Simulation summary

Q: What does r²SCAN give for a Hf_Ti center (12-fold site) in Ga2Ti6P in #189 (1 of 18 replaced)?
A: The lattice parameter along the a axis is 6.979 angstrom, the c lattice constant is 3.435 angstrom, the ⟨d_NN⟩ (dopant site, 12-fold coordination) is 2.884 angstrom and the ΔV/V (per-atom volumes) is 1.338 %.